First-principles data

Sr4Zn3Ge (Pmm2), neutral Ge vacancy, 32-atom cell by GGA-PBEsol -> density of states N(E) averaged over approximately EF ± 0.4 eV 0.799 states/eV per atom
ScZrTi2P2 (I4mm), neutral P vacancy (next to 4 Sc, 4 Ti and 1 Zr), periodic cell with 30 atoms by GGA-PBEsol -> density of states N(E) averaged over approximately EF ± 0.4 eV 0.757 states/eV per atom